Sn on the Ni site at the (110) twin boundary in MnP-type NiSi (boundary loaded with 2.94 solute atoms per nm²) was studied in r2SCAN (remark: the solute changed the boundary's structure), where its min. Sn-Ni interatomic distance, d_min equals 2.54 Å, its min. Sn-Si interatomic distance, d_min equals 2.82 Å, its Bader charge on the tin solute equals 0.47 e and its increase in normal expansion over the pure, solute-free grain boundary equals 0.72 Å.